formula, case, method, remark, initial-state ΔBE(O 1s) vs. the O mean in the defect-free film [eV], "O 1s binding energy shift without final-state effects, relative to the same atom in the absence of the defect [eV]"
amorphous InGaZnO4 (cooled at 270 K/ps), "O atom (bonded to 1 In and 2 Ga; to 2 In and 2 Ga without the defect; 2.45 Å from the defect) at interstitial H (charge -1; as a hydroxyl; nearest metals Zn at 2.4 Å, Ga at 2.4 Å, Ga at 2.8 Å, Ga at 3.4 Å and Ga at 3.6 Å)", r²SCAN, "not checked against measurements; a learned potential made the glass; metals trap two of the electrons, and in HSE06 such forms are almost never as stable as charge +1; includes a lasting rearrangement of the glass; without the cell's charged background, about 0.2 eV higher per unit of positive charge; with the core hole its sign may differ", -0.76, -0.61
"gallium zinc oxide (amorphous, 5 Ga per 1 Zn)", "O atom (neighbours Ga at 1.85 Å (which has 5 O), Ga at 1.89 Å (5 O), Ga at 1.89 Å (5 O); 3.82 Å from the defect) at an O vacancy holding one H (charge -1; as H on metal; the missing O was bonded to 2 Ga and 1 Zn; nearest metals Ga at 1.2 Å, Ga at 1.8 Å, Zn at 2.5 Å, Ga at 3.3 Å and Ga at 3.3 Å)", r²SCAN, "not checked against measurements; a learned potential made the glass; metals trap two of the electrons, and in HSE06 such forms are almost never as stable as charge +1; without the cell's charged background, about 0.2 eV higher per unit of positive charge; with the core hole its sign may differ", -0.28, -0.60
non-crystalline In–Ga–Zn oxide with [In]:[Ga]:[Zn] = 2:1:2, "O atom (bonded to 1 In, 1 Ga and 1 Zn; 3.86 Å from the defect) at interstitial H (charge -1; as a hydroxyl; nearest metals Zn at 2.5 Å, In at 2.6 Å, Ga at 2.6 Å, Zn at 2.6 Å and Zn at 2.7 Å)", r²SCAN, "not checked against measurements; a learned potential made the glass; it may ionize in a larger cell; metals trap two of the electrons, and in HSE06 such forms are almost never as stable as charge +1; without the cell's charged background, about 0.2 eV higher per unit of positive charge; with the core hole its sign may differ", -0.14, 0.38
non-crystalline In–Ga–Zn oxide with [In]:[Ga]:[Zn] = 4:2:3, "O atom (bonded to 2 In and 1 Ga; 3.23 Å from the defect) at an O vacancy holding two H (charge 0; as two H on metals; the missing O was bonded to 4 In; nearest metals In at 2.1 Å, In at 2.2 Å, In at 2.6 Å, In at 2.6 Å and In at 3.3 Å)", r²SCAN, not checked against measurements; a learned potential made the glass; with the core hole its sign may differ, -0.08, -0.13
non-crystalline In–Ga–Zn oxide with [In]:[Ga]:[Zn] = 1:1:2, "O atom (bonded to 1 In, 1 Ga and 1 Zn; 2.66 Å from the defect) at an O vacancy (charge 0; the missing O was bonded to 2 Ga and 1 Zn; nearest metals Ga at 1.5 Å, Ga at 1.8 Å, Ga at 3.2 Å, Zn at 3.3 Å and Zn at 3.4 Å)", r²SCAN, not checked against measurements; a learned potential made the glass; includes a lasting rearrangement of the glass; with the core hole its sign may differ, -0.04, -0.14
"indium gallium oxide (amorphous, 3 In per 1 Ga)", "O atom (bonded to 2 In and 1 Ga; to 1 In and 2 Ga without the defect; 2.77 Å from the defect) at an O vacancy holding one H (charge -1; as H on metal; the missing O was bonded to 3 In and 1 Ga; nearest metals In at 2.1 Å, Ga at 2.2 Å, In at 2.5 Å, In at 2.7 Å and In at 3.7 Å)", r²SCAN, "not checked against measurements; a learned potential made the glass; it may ionize in a larger cell; metals trap two of the electrons, and in HSE06 such forms are almost never as stable as charge +1; without the cell's charged background, about 0.2 eV higher per unit of positive charge; with the core hole its sign may differ", 0.05, -0.56
non-crystalline In–Ga–Zn oxide with [In]:[Ga]:[Zn] = 3:1:2, "O atom (bonded to 2 In and 1 Ga; 2.60 Å from the defect) at an O vacancy holding one H (charge -1; as H on metal; the missing O was bonded to 3 In and 1 Zn; nearest metals In at 1.7 Å, In at 2.1 Å, In at 2.5 Å, In at 2.7 Å and Zn at 3.7 Å)", r²SCAN, "not checked against measurements; a learned potential made the glass; it may ionize in a larger cell; metals trap two of the electrons, and in HSE06 such forms are almost never as stable as charge +1; without the cell's charged background, about 0.2 eV higher per unit of positive charge; with the core hole its sign may differ", -0.49, 0.11
amorphous In-Ga-Zn oxide (In:Ga:Zn = 2:1:3), "O atom (bonded to 1 In, 2 Ga and 1 Zn; 3.35 Å from the defect) at interstitial H (charge +1; as a hydroxyl; nearest metals Zn at 2.5 Å, In at 2.7 Å, In at 2.7 Å, In at 2.7 Å and Zn at 2.9 Å)", r²SCAN, "not checked against measurements; a learned potential made the glass; includes a lasting rearrangement of the glass; without the cell's charged background, about 0.2 eV higher per unit of positive charge; with the core hole its sign may differ", 0.26, -0.02
non-crystalline In–Ga–Zn oxide with [In]:[Ga]:[Zn] = 5:1:3, "O atom (of a hydroxyl; neighbours Ga at 1.95 Å (which has 4 O), Zn at 1.96 Å (4 O), In at 2.43 Å (5 O); H at 1.082 Å; 1.08 Å from the defect) at interstitial H (charge -1; as a hydroxyl; nearest metals Zn at 2.4 Å, Ga at 2.5 Å, In at 2.6 Å, In at 2.7 Å and In at 2.8 Å)", r²SCAN, "not checked against measurements; a learned potential made the glass; metals trap two of the electrons, and in HSE06 such forms are almost never as stable as charge +1; without the cell's charged background, about 0.2 eV higher per unit of positive charge; with the core hole its sign may differ", 0.80, 1.44
amorphous form of In2O3, "O atom (bonded to 4 In; 3.23 Å from the defect) at an O vacancy holding two H (charge 0; as two H on metals; the missing O was bonded to 4 In; nearest metals In at 2.0 Å, In at 2.2 Å, In at 2.3 Å, In at 2.6 Å and In at 3.7 Å)", r²SCAN, not checked against measurements; a learned potential made the glass; with the core hole its sign may differ, 0.07, -0.03
amorphous In-Ga-Zn oxide (In:Ga:Zn = 2:1:1), "O atom (bonded to 4 In; 3.65 Å from the defect) at interstitial H (charge +1; as a hydroxyl; nearest metals Zn at 2.5 Å, In at 2.7 Å, In at 2.8 Å, In at 3.2 Å and In at 3.2 Å)", r²SCAN, "not checked against measurements; a learned potential made the glass; without the cell's charged background, about 0.2 eV higher per unit of positive charge; with the core hole its sign may differ", 0.35, 0.31
amorphous In-Zn oxide (In:Zn = 1:3), "O atom (bonded to 2 In and 2 Zn; 3.28 Å from the defect) at an O vacancy holding one H (charge +1; as H on metal; the missing O was bonded to 4 Zn; nearest metals Zn at 1.7 Å, Zn at 2.0 Å, Zn at 2.4 Å, Zn at 2.6 Å and Zn at 3.4 Å)", r²SCAN, "not checked against measurements; a learned potential made the glass; includes a lasting rearrangement of the glass; without the cell's charged background, about 0.2 eV higher per unit of positive charge; with the core hole its sign may differ", 0.18, 0.10